Calculated properties

A (10-10)-oriented surface of YSc2S3 (#164) (9.6 Å thick) was studied in DFT (r2SCAN), where its E_surf equals 1.22 J/m^2.

Within PET-MAD-S 1.6 (machine-learned potential), a substitutional Pb impurity at the Sr site in SrAg2S2 (#164) (substitution level 1/9) is found to have a ΔE_sub of 3.68 eV.

Within DFT (r2SCAN), HfZrMoIr (#216) is found to have a DOS near E_F (about ±0.4 eV) of 0.802 states/eV per atom.

Within hybrid DFT (HSE06), the (10-11) surface of Co (P6/mmm) (9.8 Å film) is found to have a theoretical band gap E_g of 0.00 eV. When bulk Co (phase not stated) is measured, the band gap is 0 eV (a metal, no gap).

Within DFT (LDA), a (001)-oriented surface of MgScPt (#62) (16.5 Å thick) is found to have a work function φ of 3.59 eV.

PdNi (#12) was studied in DFT-PBEsol, where its volume equals 12.6 Å^3/atom.

Within PET-OMat-S (machine-learned potential), a substitutional W impurity at the Ti site in Ti2VAu (#131) (substitution level 1/16) is found to have a ΔE_sub of 0.81 eV.

RhTaO4 (#13) was studied in MACE-MPA-0 (machine-learned potential), where its formation enthalpy equals -2.05 eV atom⁻¹.

Within DFT (r2SCAN), La6GeTe3S2 (#12) is found to have a volume of 30.8 Å^3/atom.

A neutral C monovacancy (site 1 of 3) in ordered Zr0.25Ti1.75C (#6) (36 atoms per supercell) was studied in DFT (r2SCAN), where its mean outward displacement of first-shell atoms from the defect site equals 0.049 Å and its maximum atomic displacement in the host lattice equals 0.132 Å.

Hf3TiNi2Si4 (#38) was studied in MS-B86bl, where its theoretical band gap E_g equals 0.00 eV.

Within DFT (r2SCAN), a neutral Fe-on-Pt antisite in Fe3PtPd2 (#47) (36 atoms per supercell) is found to have a mean outward displacement of first-shell atoms from the defect site of -0.023 Å and a maximum atomic displacement in the host lattice of 0.049 Å.

Within HISS, a sheet of YBr3 (R-3) (1 layer) is found to have a theoretical smallest direct gap of 5.919 eV.

Within DFT (r2SCAN), ordered InAs0.25Sb0.75 (#25) is found to have an a-axis length of 4.558 Å, a length of lattice vector b of 9.137 Å and a c-axis lattice parameter of 6.432 Å.

A substitutional Re impurity at the In site in CuAu-ordered CuInS2 (#115) (substitution level 1/8) was studied in DFT-PBEsol, where its ΔE_sub equals 2.77 eV.

Nb5Cu (#10) was studied in DFT (r2SCAN), where its Debye temperature derived from elastic moduli equals 309.5 K.

Within r2SCAN+SOC, a neutral Sc-on-Sr antisite (site 1 of 2) in Sr3ScTa2O9 (P-3m1) (30-atom cell) is found to have a DOS near E_F (about ±0.4 eV) of 0.327 states/eV per atom.

A substitutional Co impurity at the Al site in Sc6Al2CN (#139) (substitution level 1/6) was studied in PET-OMat-S (machine-learned potential), where its ΔE_sub equals 2.23 eV.

Within hybrid DFT (HSE06), the (110) surface of Sc8RuCu2 (C2/m) (8.9 Å film) is found to have a work function φ of 3.16 eV.

A neutral K interstitial in K3BiAs6Se12 (P-3) (44-atom cell) was studied in MS0, where its theoretical largest eigenvalue gap in the neighborhood of the Fermi level equals 1.635 eV and its theoretical energy gap between occupied and unoccupied states equals 0.000 eV.

Within hybrid DFT (HSE06), a (110)-oriented surface of Hf2CrIn (#123) (4.6 Å thick) (remark: doubtful: the cells may be in different spin or electronic states, so their differences needn't come from the stated change) is found to have a work function φ of 4.20 eV.

Within rVV10, a free-standing 2D crystal of HfTeHI (#160) (1L nanosheet) is found to have a hole conductivity effective mass (directional harmonic mean) of 0.809 m_e.

Within DFT (r2SCAN), a substitutional Mo impurity at the Os site in Os2B3 (#194) (substitution level 1/16) is found to have a DOS near E_F (about ±0.4 eV) of 0.169 states/eV per atom.

Within PET-OMat-S (machine-learned potential), cubic Zr2C (Fd-3m) is found to have a formation enthalpy of -0.65 eV atom⁻¹.

SrSn5 (#71) was studied in PET-MAD-S 1.6 (machine-learned potential), where its K_0 equals 39 GPa.

A (101)-oriented surface of Sc5Au4In (#123) (13.2 Å thick) was studied in HISS, where its theoretical band gap E_g equals 0.00 eV.

Ag2S3 (#43) was studied in DFT (r2SCAN), where its a-axis length equals 12.29 Å, its length of lattice vector b equals 16.59 Å and its c-axis lattice parameter equals 4.636 Å.

Within DFT (r2SCAN), a neutral N monovacancy (site 2 of 2) in Ti8CN3 (#115) (24 atoms per supercell) is found to have a mean outward displacement of first-shell atoms from the defect site of 0.031 Å and a maximum atomic displacement in the host lattice of 0.082 Å.

Within hybrid DFT (HSE06), a substitutional I impurity at the S site (next to 2 Cu and 2 Ge) in Cu2GeS3 (#44) (substitution level 1/15) is found to have a DOS near E_F (about ±0.4 eV) of 0.090 states/eV per atom.

Pd5Ag3 (#65) was studied in PET-MAD-S 1.6 (machine-learned potential), where its Hill shear modulus equals 45.01 GPa, its modulus of elasticity (Hill average) equals 122.0 GPa, its Poisson's ratio (Hill) equals 0.355, its longitudinal sound velocity v_l (polycrystalline) equals 4.214 km/s, its aggregate shear-wave velocity V_S equals 1.998 km/s and its Debye temperature derived from elastic moduli equals 267.0 K.

A substitutional In impurity at the Mg site in ordered Mg0.25Hg0.75S (#215) (substitution level 1/4) was studied in PBEsol+D3(BJ) (remark: doubtful: it includes the strain energy of another functional's geometry), where its ΔE_sub equals 1.88 eV.

A free-standing 2D crystal of Sn3ZnO4 (#38) (thickness of 2 layers) was studied in HSE06+D3 (remark: doubtful), where its ionisation energy equals 4.59 eV.